DFT results

scalar-relativistic PBE0 gives an isolated pair of neutral La and Pb atoms (lowest electronic state found, head-on collision, by centre-of-mass energy) (remark: not checked against measurements) a closest-approach distance at 300 eV of 1.055 Å, a closest-approach distance at 1000 eV of 0.791 Å and a closest-approach distance at 3000 eV of 0.582 Å.